Computed values

Crystal & Case & Theory & Remark & Result \\
\hline
gas-phase oxygen transfer Ir(MeCp) + N2O → IrO(MeCp) + N2 & - & PBE0-D3(BJ)//ωB97X-D3(BJ) & the same calculation in ωB97M-V missed its lab check on activation energies; strong spin-orbit coupling is left out & activation enthalpy at 298 K (from separated reactants, triplet path) -119.9 kJ/mol \\
gas-phase reaction SiH4 + HF → SiH3F + H2 & - & PBE0-D3(BJ) & not checked against measurements; the barrier from the reactants' complex may be much higher & activation enthalpy at 298 K (one step, from separated reactants) 122.7 kJ/mol; activation entropy at 298 K and 1 bar (one step, from separated reactants) -111 J/(mol K) \\
gas-phase reaction AlHMe2 + HF → AlHMeF + CH4 & - & r2SCAN-D4//PBE0-D3(BJ) & not checked against measurements; the reactants first form a complex; the barrier from the reactants' complex may be much higher & activation enthalpy at 298 K (one step, from separated reactants) -40.6 kJ/mol \\
gas-phase reaction Ru(EtCp)(dmpd) + Si(OH)4 → Ru(OSi(OH)3)(EtCp) + Hdmpd & second reactant: a molecular model of a silanol, in a model with no Si-H; surface modeled: silica; Hdmpd: 2,4-dimethyl-1,3-pentadiene, dmpd: 2,4-dimethylpentadienyl & PW6B95-D3(BJ)//ωB97X-D3(BJ) & not checked against measurements; the saddle lies below the separated products; part of the path wasn't followed, so the barrier may be higher & activation enthalpy at 298 K (from separated reactants, singlet path) 65.4 kJ/mol \\
Zn(CH$_3$)$_2$ + HCl → Zn(CH$_3$)Cl + CH$_4$ (gas-phase protonolysis) & - & PW6B95-D3(BJ)//ωB97X-D3(BJ) & the same calculation in ωB97M-V missed its lab check on activation energies & activation enthalpy at 298 K (from separated reactants, singlet path) 27.8 kJ/mol \\
the gas-phase reaction SbF3 + H2O → SbF2(OH) + HF & - & PBE0-D3(BJ) & not checked against measurements; the saddle lies below the separated products; the barrier from the reactants' complex may be much higher & activation enthalpy at 298 K (one step, from separated reactants) 21.3 kJ/mol; activation entropy at 298 K and 1 bar (one step, from separated reactants) -144 J/(mol K) \\
gas-phase reaction SiH3CH3 → CH4 + SiH2 & - & r2SCAN+rVV10//PBE0-D3(BJ) & the same calculation in ωB97M-V missed its lab check on main-group barriers & activation enthalpy at 298 K (one step) 283.2 kJ/mol \\
the gas-phase oxidative addition Mo(CH2CHCH2)Cp(CO) + HCl → MoH(CH2CHCH2)CpCl(CO) & - & PBE0-D3(BJ)//ωB97X-D3(BJ) & the same calculation in ωB97M-V missed its lab check on activation energies; part of the path wasn't followed, so the barrier may be higher & activation enthalpy at 298 K (from separated reactants, singlet path) -49.5 kJ/mol \\
the gas-phase reaction Al(CH3CH(CH2)CH3)2(N(CH3)2) → AlH(CH3CH(CH2)CH3)(N(CH3)2) + CH3C(CH2)CH3 & - & CCSD(T)//PBE0-D3(BJ) & the same calculation in ωB97M-V missed its lab check on main-group barriers & activation enthalpy at 298 K (one step) 140.8 kJ/mol \\
ZnCl + HCl abstraction channel of the gas-phase H + ZnCl$_2$ reaction & - & PBE0-D3(BJ)//ωB97X-D3(BJ) & the same calculation in ωB97M-V missed its lab check on activation energies & activation enthalpy at 298 K (from separated reactants, doublet path) 16.1 kJ/mol \\
the gas-phase reaction Ti(tBu)Cl3 → TiHCl3 + Me2C=CH2 & - & CCSD(T)//PBE0-D3(BJ) & not checked against measurements; the saddle lies below the separated products & activation enthalpy at 298 K (one step) 139.9 kJ/mol \\
gas-phase reaction MoH2Cp2 + cyclo[OSiH2OSiH2OSiH2] → MoH(OSiH2OSiH2OSiH3)Cp2 & second reactant: a molecular model of a siloxane ring of three Si; surface modeled: silica & PW6B95-D3(BJ)//ωB97X-D3(BJ) & not checked against measurements; part of the path wasn't followed, so the barrier may be higher & activation enthalpy at 298 K (from separated reactants, singlet path) 183.9 kJ/mol \\
gas-phase ligand exchange via proton transfer NbCl$_5$ + HN(CH$_3$)$_2$ → Nb(N(CH$_3$)$_2$)Cl$_4$ + HCl & - & r2SCAN-D4//ωB97X-D3(BJ) & the same calculation in ωB97M-V missed its lab check on activation energies & activation enthalpy at 298 K (from separated reactants, singlet path) 25.6 kJ/mol \\
gas-phase reaction Sn(NEt2)2 → Sn(NHEt)(NEt2) + C2H4 & - & ωB97M-V//PBE0-D3(BJ) & not checked against measurements & activation enthalpy at 298 K (one step) 255.0 kJ/mol; Gibbs energy of activation at 298 K and 1 bar (one step) 256 kJ/mol; Gibbs energy of activation at 500 K and 1 bar (one step) 256 kJ/mol; Gibbs energy of activation at 700 K and 1 bar (one step) 255 kJ/mol \\
the gas-phase reaction Al(N(CH3)2)2(CH3O) → AlH(N(CH3)2)2 + HCHO & - & PBE0-D3(BJ) & the same calculation in ωB97M-V missed its lab check on main-group barriers; the saddle lies below the separated products & activation enthalpy at 298 K (one step) 206.3 kJ/mol; activation entropy at 298 K and 1 bar (one step) -10 J/(mol K) \\
gas-phase reaction ZrCp2(OtBu)2 → ZrCp2(OH)(OtBu) + Me2C=CH2 & - & r2SCAN-D4//PBE0-D3(BJ) & not checked against measurements & activation enthalpy at 298 K (one step) 225.7 kJ/mol \\
gas-phase reaction SnH3Ph → SnH2 + C6H6 & - & PBE0-D3(BJ) & not checked against measurements & activation enthalpy at 298 K (one step) 202.8 kJ/mol; activation entropy at 298 K and 1 bar (one step) -11 J/(mol K) \\
gas-phase protolysis MoOCl4 + (CH3)2NNH2 → MoO(CH3N(CH3)NH)Cl3 + HCl & - & PW6B95-D3(BJ)//ωB97X-D3(BJ) & the same calculation in ωB97M-V missed its lab check on activation energies & activation enthalpy at 298 K (from separated reactants, singlet path) -46.1 kJ/mol \\
gas-phase reaction BH2(NEtMe) → BH2(NHMe) + C2H4 & - & ωB97M(2)//PBE0-D3(BJ) & not checked against measurements & activation enthalpy at 298 K (one step) 370.5 kJ/mol \\
the gas-phase reaction InH2(OiPr) → InH + iPrOH & - & ωB97M-V//PBE0-D3(BJ) & not checked against measurements & activation enthalpy at 298 K (one step) 187.0 kJ/mol; Gibbs energy of activation at 298 K and 1 bar (one step) 186 kJ/mol; Gibbs energy of activation at 500 K and 1 bar (one step) 187 kJ/mol; Gibbs energy of activation at 700 K and 1 bar (one step) 188 kJ/mol \\
the gas-phase reaction ZrCp(NMe2)3 + NH3 → ZrCp(NH2)(NMe2)2 + HNMe2 & - & r2SCAN-D4//PBE0-D3(BJ) & not checked against measurements; the barrier from the reactants' complex may be much higher & activation enthalpy at 298 K (one step, from separated reactants) 16.5 kJ/mol \\
gas-phase reaction SiMe3(NiPr2) → SiHMe3 + iPrN=CMe2 & - & CCSD(T)//PBE0-D3(BJ) & not checked against measurements & activation enthalpy at 298 K (one step) 323.5 kJ/mol \\
the gas-phase oxidative addition RhCl(PF3) + CH4 → RhH(CH3)Cl(PF3) & - & PW6B95-D3(BJ)//ωB97X-D3(BJ) & the same calculation in ωB97M-V missed its lab check on activation energies & activation enthalpy at 298 K (from separated reactants, triplet path) 102.6 kJ/mol \\
gas-phase reaction BCl2(NHEt) → BHCl2 + HN=CHMe & - & ωB97M-V//PBE0-D3(BJ) & not checked against measurements & activation enthalpy at 298 K (one step) 240.0 kJ/mol; Gibbs energy of activation at 298 K and 1 bar (one step) 243 kJ/mol; Gibbs energy of activation at 500 K and 1 bar (one step) 244 kJ/mol; Gibbs energy of activation at 700 K and 1 bar (one step) 245 kJ/mol \\